Benchmark for wallisite TlPbCuAs2S5

Density. Calculations give 5.68 g/cm³ with r2SCAN+rVV10, 5.4 g/cm³ with r²SCAN, 5.39 g/cm³ with r2SCANh and 5.2 g/cm³ with HSE. Experiment gives 5.71 g/cm³ (wallisite).